- O on C's site near the interface of nitrided SiO2 on the polar faces of 4H-SiC, interface 1 of nitrided SiO₂ on Si-face 4H-SiC (0001), 0.9 Å into the 4H-SiC: r²SCAN (remark: one site in one model; the same calculation in HSE06 missed its lab check) transition level above valence band of 4H-SiC (+2/+1) 1.42 eV, transition level above valence band of 4H-SiC (+1/0) 1.70 eV